Computed values

| crystal | space group | system | functional | remark | E$_{surf}$ [J/m2] |
|---|---|---|---|---|---|
| Cd4 Cl12 Cs1 Rb3 | Im-3 | (321) facet | r2SCAN+rVV10 | perhaps lowered by a distortion | 0.40 |
| Ac3 As1 Se3 | R3c | (41-50) facet | r2SCAN | - | 0.77 |